Task: estimate the r²SCAN result for Y3Mg3PdPt2 (#189).
Answer: density of states at the Fermi energy including spin-orbit interaction 0.79 per eV per atom

Task: estimate the r²SCAN+rVV10 result for B1 cerium monotelluride.
Answer: density of states at the Fermi energy including spin-orbit interaction 1.99 per eV per atom

Task: estimate the r²SCAN result for Mg2Hf3Ag2 (#65).
Answer: density of states at the Fermi energy including spin-orbit interaction 0.71 per eV per atom

Task: estimate the r²SCAN result for Ba2Pt4ZnSb3 (#115).
Answer: density of states at the Fermi energy including spin-orbit interaction 0.44 per eV per atom

Q: What does r²SCAN give for CoPt6Al (P4/mmm)?
A: The density of states at the Fermi energy including spin-orbit interaction is 0.78 per eV per atom and the cohesive energy per atom with spin-orbit coupling (SOC) is 5.28 eV atom⁻¹.

Task: estimate the r²SCAN result for Ta2IrAl3 (#194).
Answer: density of states at the Fermi energy including spin-orbit interaction 0.50 per eV per atom and cohesive energy per atom with spin-orbit coupling (SOC) 6.02 eV atom⁻¹

Task: estimate the r²SCAN result for Sr2Ag3Sn6 (#189).
Answer: density of states at the Fermi energy including spin-orbit interaction 0.36 per eV per atom

Task: estimate the r²SCAN result for PaPuS4 (#123).
Answer: density of states at the Fermi energy including spin-orbit interaction 0.42 per eV per atom

Task: estimate the r²SCAN result for Fe3RhPt12 (#123).
Answer: density of states at the Fermi energy including spin-orbit interaction 0.93 per eV per atom and cohesive energy per atom with spin-orbit coupling (SOC) 5.26 eV atom⁻¹

Task: estimate the r²SCAN result for SrPt2Zn5 (#71).
Answer: density of states at the Fermi energy including spin-orbit interaction 0.41 per eV per atom

Task: estimate the r²SCAN result for Hf5Fe3 (#123).
Answer: density of states at the Fermi energy including spin-orbit interaction 0.64 per eV per atom and cohesive energy per atom with spin-orbit coupling (SOC) 5.55 eV atom⁻¹

Task: estimate the r²SCAN result for LaIrGeSi2 (#107).
Answer: density of states at the Fermi energy including spin-orbit interaction 0.27 per eV per atom

Q: What does r²SCAN give for ScRhPt2 (P4/mmm)?
A: The density of states at the Fermi energy including spin-orbit interaction is 0.76 per eV per atom and the cohesive energy per atom with spin-orbit coupling (SOC) is 5.86 eV atom⁻¹.

Task: estimate the r²SCAN result for Zr5MnSb2 (#140).
Answer: density of states at the Fermi energy including spin-orbit interaction 0.62 per eV per atom

Task: estimate the r²SCAN result for MgPdPtCu (Pmmm).
Answer: density of states at the Fermi energy including spin-orbit interaction 0.39 per eV per atom

Q: What does r²SCAN give for Zr3RhIr2Zn3 (#189)?
A: The density of states at the Fermi energy including spin-orbit interaction is 0.80 per eV per atom and the cohesive energy per atom with spin-orbit coupling (SOC) is 5.08 eV atom⁻¹.

Task: estimate the r²SCAN result for Ca3Zr2TaN6 (#12).
Answer: density of states at the Fermi energy including spin-orbit interaction 0.15 per eV per atom and cohesive energy per atom with spin-orbit coupling (SOC) 6.14 eV atom⁻¹

Task: estimate the r²SCAN result for Sc4PdPt5 (C2/m).
Answer: density of states at the Fermi energy including spin-orbit interaction 0.55 per eV per atom

Task: estimate the r²SCAN+rVV10 result for YZnTe2 (#38).
Answer: density of states at the Fermi energy including spin-orbit interaction 0.20 per eV per atom

Q: What does r²SCAN+rVV10 give for Cs3CuHg2Cl9 (#164)?
A: The density of states at the Fermi energy including spin-orbit interaction is 0.12 per eV per atom.

Q: What does r²SCAN give for La3PtAg (#2)?
A: The density of states at the Fermi energy including spin-orbit interaction is 0.88 per eV per atom.

Q: What does r²SCAN give for Hf5TaRh4 (P4/mmm)?
A: The density of states at the Fermi energy including spin-orbit interaction is 0.67 per eV per atom and the cohesive energy per atom with spin-orbit coupling (SOC) is 6.59 eV atom⁻¹.

Q: What does r²SCAN give for ZrGaSn (#63)?
A: The density of states at the Fermi energy including spin-orbit interaction is 0.47 per eV per atom.

Task: estimate the r²SCAN result for Mg3AgAu5 (P63/mcm).
Answer: density of states at the Fermi energy including spin-orbit interaction 0.32 per eV per atom

Q: What does r²SCAN give for YOsGeSi (#11)?
A: The density of states at the Fermi energy including spin-orbit interaction is 0.32 per eV per atom.

Task: estimate the r²SCAN result for Pd2TaIn (#123).
Answer: density of states at the Fermi energy including spin-orbit interaction 0.64 per eV per atom

Q: What does r²SCAN give for Rh6AuIn5 (#65)?
A: The density of states at the Fermi energy including spin-orbit interaction is 0.20 per eV per atom.

Q: What does r²SCAN give for AcAg2HgF8 (#2)?
A: The density of states at the Fermi energy including spin-orbit interaction is 0.65 per eV per atom.

Task: estimate the r²SCAN+rVV10 result for BaCaAu4Bi2 (R-3m).
Answer: density of states at the Fermi energy including spin-orbit interaction 0.40 per eV per atom

Q: What does r²SCAN+rVV10 give for Ag2ICl2 (#71)?
A: The density of states at the Fermi energy including spin-orbit interaction is 0.40 per eV per atom.

Q: What does r²SCAN give for PtAu2Sn6 (#162)?
A: The density of states at the Fermi energy including spin-orbit interaction is 0.39 per eV per atom.

Task: estimate the r²SCAN+rVV10 result for Tl3(SeH)4 (#2).
Answer: density of states at the Fermi energy including spin-orbit interaction 0.15 per eV per atom